{"formula": "Sn4TeSe3", "sg": "Pm", "xc": "r2SCAN", "effective hole mass mh* along the direction of largest mass [mₑ]": 7.13, "VB1–VB2 splitting at the VBM [eV]": 0.48, "smallest splitting between the lowest and next conduction bands near the conduction band minimum [eV]": 0.20, "smallest separation ΔE_min to the next band for near-edge hole states [eV]": 0.35, "average in-plane electron effective mass (r2SCAN) [mₑ]": 0.38}
{"formula": "tetragonal SnCs2P2O7", "sg": "P4bm, no. 100", "case": "gap: G0W0", "xc": "the Bethe-Salpeter equation (on r2SCAN's bands)", "S1 exciton binding energy (BSE) [eV]": 0.985, "energy offset ΔE of the lowest optically bright exciton from the lowest singlet state [meV]": 346, "energy of the first non-dark singlet exciton relative to the lowest singlet [meV]": 346, "total oscillator strength of the lowest bright exciton [per nm³]": 1.21, "oscillator strength of the first bright exciton along its strongest polarization direction [per nm³]": 3.6, "E(S1) − E(T1) [meV]": 691.4}